Calculated properties

formula	case	functional	remark	¹⁷O NMR quadrupolar coupling parameter C_Q [MHz]
a-InGaZnO4 at a low density of 4.75 g/cm³	O atom (bonded to 2 In and 1 Ga; 3.66 Å from the defect) at an O vacancy (charge 0; the missing O was bonded to 3 In; nearest metals In at 1.7 Å, In at 1.9 Å, In at 2.0 Å, Zn at 3.1 Å and Zn at 3.4 Å)	LAK on r2SCAN geometries	such values missed their lab check; a learned potential made the glass	-3.95